First-principles data

* monoclinic ZrLi2KCsSe4 in No. 3: r²SCAN volume 31.0 Å³ per atom
* cubic HfZn6O8 in No. 225: optPBE-vdW lowest optical phonon at the zone centre (negative if imaginary) 31.27 cm⁻¹
* orthorhombic ordered In0.8Ga0.2P0.8Sb0.2 in No. 44, at 6 GPa: r2SCAN+SOC volume 24.3 Å³ per atom
* tetragonal FeLiI4 in No. 82: HSE06 (remark: not the ground state) volume 43.2 Å³ per atom
* Nb2W2MoC5 in P3m1: r²SCAN volume 10.8 Å³ per atom
* orthorhombic CdLa2Si2 in No. 71: HSE06 density of states within about 0.2 eV of the Fermi level 0.729 states/eV per atom
* cubic In2V6N in No. 225: HISS calculated band gap 0.00 eV
* monoclinic ordered GeS0.5Te1.5 in No. 8: SCAN+rVV10 volume 33.2 Å³ per atom
* tetragonal ordered NaBa0.5Sr0.5Bi in No. 115: HISS calculated band gap 1.37 eV
* tetragonal AlIrPt2Co2 in No. 99: r²SCAN density of states within about 0.2 eV of the Fermi level 0.740 states/eV per atom, spin polarisation near the Fermi level -43.20 %, largest spin moment on one atom 2.159 μB
* tetragonal ordered Ga0.5Al1.5NSb in No. 115: HSE06 density of states within about 0.2 eV of the Fermi level 0.183 states/eV per atom
* orthorhombic Pt3Cs2Te4 in No. 69: LDA energy of formation -0.60 eV per atom
* tetragonal LiIr2Zr in No. 123: vdW-DF3-opt1 volume 15.0 Å³ per atom
* cubic niobium(II) oxide in No. 221: MS2 density of states within about 0.2 eV of the Fermi level 0.355 states/eV per atom
* tetragonal TiRb2Cl4Br2 in No. 87, on the lattice of Rb2ZrCl4Br2: HSE06 calculated smallest direct gap 3.294 eV
* tetragonal ordered Hf0.5Zr1.5Au in No. 99: r2SCAN+D3(BJ)-ATM energy of formation -0.46 eV per atom